First-principles data

We ran DFT (r2SCAN) on hafnium replacing titanium in TiCuAl4 (I4/mmm, tetragonal) (sublattice concentration 1/4) and found that its unit-cell parameter a is 6.423 Å, its c-axis length is 5.506 Å, its average nearest-neighbor distance at the 10-coordinate dopant site is 2.721 Å and its relative change in volume per atom is 2.563 %.

When manganese replacing magnesium in chalcopyrite MgSiAs2 (sublattice concentration 1/10) is calculated with DFT (r2SCAN), the unit-cell parameter a is 5.902 Å, the c-axis length is 10.71 Å, the average nearest-neighbor distance at the 4-coordinate dopant site is 2.562 Å and the relative change in volume per atom is -0.361 %.

We ran hybrid DFT (HSE06) on sulfur replacing oxygen (site 1 of 6) in Y4Zr3O12 (P-1, triclinic) (sublattice concentration 1/24) and found that its unit-cell parameter a is 6.285 Å, its unit-cell edge length b is 6.464 Å, its c-axis length is 6.562 Å, its average nearest-neighbor distance at the 3-coordinate dopant site is 2.557 Å and its relative change in volume per atom is 2.351 %.

When Ir2RhCoAl4 (R-3m) is calculated with DFT-PBEsol, the unit-cell parameter a is 4.172 Å and the c-axis length is 20.46 Å.

We ran DFT (r2SCAN) on zinc replacing copper (site 1 of 3) in Ag5Cu3 (P4mm, tetragonal) (sublattice concentration 1/12) and found that its unit-cell parameter a is 2.878 Å, its c-axis length is 14.66 Å, its average nearest-neighbor distance at the 13-coordinate dopant site is 2.731 Å and its relative change in volume per atom is 0.421 %.

When copper replacing nickel in Sc3Ni4Ge2Si2 (Immm, orthorhombic) (25% Cu-doped) is calculated with DFT (r2SCAN), the unit-cell parameter a is 3.873 Å, the unit-cell edge length b is 6.477 Å, the c-axis length is 12.85 Å, the average nearest-neighbor distance at the 10-coordinate dopant site is 2.621 Å and the relative change in volume per atom is 1.471 %.

When Li2TaO3 (C2/m, monoclinic) is calculated with hybrid DFT (HSE06), the unit-cell parameter a is 5.234 Å, the unit-cell edge length b is 8.765 Å, the c-axis length is 5.263 Å, the theoretical density is 7.040 g cm⁻³, the mean nearest-neighbor separation is 2.009 Å and the lattice angle β of the conventional cell is 108.4 deg.

When Au3InSbBi (P21/m, monoclinic) is calculated with DFT-PBEsol, the unit-cell parameter a is 7.401 Å, the unit-cell edge length b is 4.089 Å, the c-axis length is 8.851 Å, the theoretical density is 12.86 g cm⁻³, the mean nearest-neighbor separation is 2.814 Å and the lattice angle β of the conventional cell is 91.68 deg.

We ran r2SCAN+D3(BJ) on chlorine replacing selenium (next to 3 Sn) in HfSnSe4 (P-3m1, trigonal) (sublattice concentration 1/16) and found that its unit-cell parameter a is 3.792 Å, its c-axis length is 12.44 Å, its average nearest-neighbor distance at the 3-coordinate dopant site is 2.786 Å and its relative change in volume per atom is 0.340 %.

We ran DFT (r2SCAN) on Zn substituting for Sn in Ti2Sn (P63/mmc) (1 in 12) and found that its unit-cell parameter a is 4.709 Å, its c-axis length is 5.618 Å, its average nearest-neighbor distance at the 11-coordinate dopant site is 2.870 Å and its relative change in volume per atom is -0.900 %.

When CaPd6Cu6 (C2/m, monoclinic) is calculated with DFT (r2SCAN), the unit-cell parameter a is 9.889 Å, the unit-cell edge length b is 8.776 Å and the c-axis length is 4.919 Å.

When Y6UO12 (R-3, rhombohedral) is calculated with DFT-PBEsol, the unit-cell parameter a is 9.880 Å and the c-axis length is 9.319 Å.

We ran DFT (r2SCAN) on B2 ScIr (Pm-3m, cubic) and found that its unit-cell parameter a is 3.212 Å, its theoretical density is 11.89 g cm⁻³, its mean nearest-neighbor separation is 2.781 Å and its separation of the closest pair of atoms is 2.781 Å. In experiments on it, a = 3.205 Å (CsCl type).

We ran DFT (r2SCAN) on Cr substituting for Nb in TaNbC2 (P-6m2) (1 in 8) and found that its unit-cell parameter a is 3.688 Å, its c-axis length is 4.408 Å, its average nearest-neighbor distance at the 5-coordinate dopant site is 2.133 Å and its relative change in volume per atom is -0.856 %.

When copper replacing palladium (5-fold site) in LaPd2SbP (Cmme, orthorhombic) (sublattice concentration 1/12) is calculated with DFT (r2SCAN), the unit-cell parameter a is 6.394 Å, the unit-cell edge length b is 6.394 Å, the c-axis length is 9.997 Å, the average nearest-neighbor distance at the 5-coordinate dopant site is 2.455 Å and the relative change in volume per atom is -0.500 %.

When barium replacing strontium (12-fold site) in Sr3Pt4Ge2 (C2/m, monoclinic) (sublattice concentration 1/9) is calculated with DFT (r2SCAN), the unit-cell parameter a is 11.55 Å, the unit-cell edge length b is 4.330 Å, the c-axis length is 9.131 Å, the average nearest-neighbor distance at the 12-coordinate dopant site is 3.451 Å and the relative change in volume per atom is 1.199 %.